DFT results

tetragonal YNi2Ge2 (space group I4/mmm) / r2SCAN+rVV10 / mean interband contribution to Im ε between 800 and 2500 nm: 23.4 / mean absorption cross section per unit volume of a small sphere in water at wavelengths from 700 to 1350 nm: 8.6 μm² per μm³ / mean absorption cross section per unit volume of a small sphere in water at wavelengths from 400 to 700 nm: 19.8 μm² per μm³
tetragonal SrLa8Co4 (space group I4/m) / r2SCAN / mean interband contribution to Im ε between 800 and 2500 nm: 40.4 / mean absorption cross section per unit volume of a small sphere in water at wavelengths from 700 to 1350 nm: 5.3 μm² per μm³ / mean absorption cross section per unit volume of a small sphere in water at wavelengths from 400 to 700 nm: 16.6 μm² per μm³
rhombohedral As10Se3 (space group R-3m) / r2SCAN / mean interband contribution to Im ε between 800 and 2500 nm: 18.1 / mean absorption cross section per unit volume of a small sphere in water at wavelengths from 700 to 1350 nm: 2.5 μm² per μm³ / mean absorption cross section per unit volume of a small sphere in water at wavelengths from 400 to 700 nm: 7.0 μm² per μm³
monoclinic La3Mg7Ir4 (space group C2/m) / r2SCAN / mean interband contribution to Im ε between 800 and 2500 nm: 43.5 / mean absorption cross section per unit volume of a small sphere in water at wavelengths from 700 to 1350 nm: 5.1 μm² per μm³ / mean absorption cross section per unit volume of a small sphere in water at wavelengths from 400 to 700 nm: 15.9 μm² per μm³
Sc6Sn2O (space group P-3m1) / r2SCAN / mean interband contribution to Im ε between 800 and 2500 nm: 20.9 / mean absorption cross section per unit volume of a small sphere in water at wavelengths from 700 to 1350 nm: 7.0 μm² per μm³ / mean absorption cross section per unit volume of a small sphere in water at wavelengths from 400 to 700 nm: 16.4 μm² per μm³
tetragonal NdScSb (space group I4/mmm) / r2SCAN / mean interband contribution to Im ε between 800 and 2500 nm: 19.6 / mean absorption cross section per unit volume of a small sphere in water at wavelengths from 700 to 1350 nm: 7.4 μm² per μm³ / mean absorption cross section per unit volume of a small sphere in water at wavelengths from 400 to 700 nm: 15.9 μm² per μm³
hexagonal SmPdZn (space group P-62m) / r2SCAN / mean interband contribution to Im ε between 800 and 2500 nm: 42.6 / mean absorption cross section per unit volume of a small sphere in water at wavelengths from 700 to 1350 nm: 5.8 μm² per μm³ / mean absorption cross section per unit volume of a small sphere in water at wavelengths from 400 to 700 nm: 21.1 μm² per μm³
tetragonal Hf2Pt3 (space group I4/mmm) / r2SCAN+rVV10 / mean interband contribution to Im ε between 800 and 2500 nm: 20.2 / mean absorption cross section per unit volume of a small sphere in water at wavelengths from 700 to 1350 nm: 9.5 μm² per μm³ / mean absorption cross section per unit volume of a small sphere in water at wavelengths from 400 to 700 nm: 11.3 μm² per μm³